Simulation summary

Crystal  System  Theory  Remark  Binding energy E_b of the carbon 1s level with respect to the vacuum level of the surface without adsorbates (calibrated to one measured line) [eV]
α-cristobalite SiO₂(101) with 4.9 Q³ silanols/nm²  C atom (bonded to 3 H and Al; C-Al 1.94 Å) of intact adsorbed AlMe2Cl, surface coverage 0.61 nm⁻²  PBEsol ΔSCF on r2SCAN+rVV10 geometries  its lab check passed, but had no case like this  288.86